DFT results

detailed balance with unit sticking on optB88-vdW//rev-vdW-DF2 run on cyclo[CH2CH2CH2CHCH] adsorbed on Ir(100) (remark: the same calculation in rev-vdW-DF2 missed its lab check on binding energies) finished: log10(k_des/s⁻¹) at 200 °C = -1.3, log10(k_des/s⁻¹) at 300 °C = 2.1, log10(k_des/s⁻¹) at 400 °C = 4.4
detailed balance with unit sticking on rev-vdW-DF2 run on HfCp2Cl2 adsorbed on Si-terminated HfSi(210) (axes b < c < a) (remark: this method missed its lab check on binding energies) finished: log10(k_des/s⁻¹) at 200 °C = -2.0, log10(k_des/s⁻¹) at 300 °C = 1.5, log10(k_des/s⁻¹) at 400 °C = 3.8
detailed balance with unit sticking on rev-vdW-DF2 run on H2O adsorbate on the Hf/N-terminated HfN(100) facet (remark: this method missed its lab check on binding energies) finished: log10(k_des/s⁻¹) at 200 °C = 7.3, log10(k_des/s⁻¹) at 300 °C = 8.6, log10(k_des/s⁻¹) at 400 °C = 9.4
detailed balance with unit sticking on r2SCAN+rVV10//rev-vdW-DF2 run on CH3NCHC(CH2)OH adsorbed on Ni/Si-terminated NiSi(010) (axes b < a < c) (remark: the same calculation in rev-vdW-DF2 missed its lab check on binding energies) finished: log10(k_des/s⁻¹) at 200 °C = -14.7, log10(k_des/s⁻¹) at 300 °C = -8.8, log10(k_des/s⁻¹) at 400 °C = -4.7
detailed balance with unit sticking on r2SCAN+rVV10//rev-vdW-DF2 run on BH2N(C(CH3)(NCH(CH3)2))(CH(CH3)2) surface species on Co(0001) (remark: the same calculation in rev-vdW-DF2 missed its lab check on binding energies; a lower, chelated state may have been missed) finished: log10(k_des/s⁻¹) at 400 °C = 0.3
detailed balance with unit sticking on optB88-vdW//rev-vdW-DF2 run on Al(CH3CH(CH2)CH3)2I* on D0₂₃-ZrAl3(110) (Al-terminated) (remark: the same calculation in rev-vdW-DF2 missed its lab check on binding energies; some starts fell apart, so it may be short-lived) finished: log10(k_des/s⁻¹) at 200 °C = 1.9, log10(k_des/s⁻¹) at 300 °C = 4.8, log10(k_des/s⁻¹) at 400 °C = 6.8
detailed balance with unit sticking on rev-vdW-DF2 run on MoCl4(ads) on the mixed Mo–Si termination of tetragonal MoSi2(110) (remark: this method missed its lab check on binding energies) finished: log10(k_des/s⁻¹) at 200 °C = -34.6, log10(k_des/s⁻¹) at 300 °C = -25.4, log10(k_des/s⁻¹) at 400 °C = -18.9
detailed balance with unit sticking on optB88-vdW//rev-vdW-DF2 run on AlHCl2 adsorbed on Al/Cu-terminated η2-CuAl(001) (axes b < c < a) (remark: the same calculation in rev-vdW-DF2 missed its lab check on binding energies) finished: log10(k_des/s⁻¹) at 200 °C = -5.2, log10(k_des/s⁻¹) at 300 °C = -1.4, log10(k_des/s⁻¹) at 400 °C = 1.2
detailed balance with unit sticking on r2SCAN+rVV10//rev-vdW-DF2 run on CH3NCH2 adsorbate on Mo5Si3(110), Si-terminated (remark: the same calculation in rev-vdW-DF2 missed its lab check on binding energies) finished: log10(k_des/s⁻¹) at 200 °C = -6.8, log10(k_des/s⁻¹) at 300 °C = -2.4, log10(k_des/s⁻¹) at 400 °C = 0.7
detailed balance with unit sticking on rev-vdW-DF2 run on adsorbed SiBrI3 on the Si termination of C49-TiSi2(021) (indexed with a < c < b) (remark: this method missed its lab check on binding energies; some starts fell apart, so it may be short-lived) finished: log10(k_des/s⁻¹) at 200 °C = 11.6, log10(k_des/s⁻¹) at 300 °C = 12.5, log10(k_des/s⁻¹) at 400 °C = 13.2
detailed balance with unit sticking on r2SCAN+rVV10//rev-vdW-DF2 run on HiPr-amd adsorbed on Al/Cu-terminated θ-CuAl2(101), HiPr-amd: N,N'-diisopropylacetamidine (remark: the same calculation in rev-vdW-DF2 missed its lab check on binding energies) finished: log10(k_des/s⁻¹) at 200 °C = 1.6, log10(k_des/s⁻¹) at 300 °C = 4.6, log10(k_des/s⁻¹) at 400 °C = 6.6
detailed balance with unit sticking on r2SCAN+rVV10//rev-vdW-DF2 run on CH2CNH adsorbed on Al/Ru-terminated RuAl(110) (remark: the same calculation in rev-vdW-DF2 missed its lab check on binding energies; the slab's lower magnetic state isn't used) finished: log10(k_des/s⁻¹) at 200 °C = -11.2, log10(k_des/s⁻¹) at 300 °C = -6.1, log10(k_des/s⁻¹) at 400 °C = -2.5
detailed balance with unit sticking on optB88-vdW//rev-vdW-DF2 run on Ti(CH3)2Cp2 adsorbed on N/Ti-terminated TiN(100) (remark: the same calculation in rev-vdW-DF2 missed its lab check on binding energies) finished: log10(k_des/s⁻¹) at 200 °C = 6.7, log10(k_des/s⁻¹) at 300 °C = 8.4, log10(k_des/s⁻¹) at 400 °C = 9.7
detailed balance with unit sticking on rev-vdW-DF2 run on Al(EtCp)Cl2 adsorbed on Al-terminated Ni2Al3(10-11) (remark: this method missed its lab check on binding energies) finished: log10(k_des/s⁻¹) at 200 °C = -9.2, log10(k_des/s⁻¹) at 300 °C = -4.6, log10(k_des/s⁻¹) at 400 °C = -1.4
detailed balance with unit sticking on rev-vdW-DF2 run on Al(iPr-amd)(CH3)2 on the Al-terminated NiAl(100) surface, iPr-amd: N,N'-diisopropylacetamidinate (remark: this method missed its lab check on binding energies; some starts fell apart, so it may be short-lived) finished: log10(k_des/s⁻¹) at 200 °C = -1.8, log10(k_des/s⁻¹) at 300 °C = 2.3, log10(k_des/s⁻¹) at 400 °C = 5.2
detailed balance with unit sticking on rev-vdW-DF2 run on N2 adsorbed on Rh(100) (remark: this method missed its lab check on binding energies) finished: log10(k_des/s⁻¹) at 200 °C = 9.1, log10(k_des/s⁻¹) at 300 °C = 10.4, log10(k_des/s⁻¹) at 400 °C = 11.3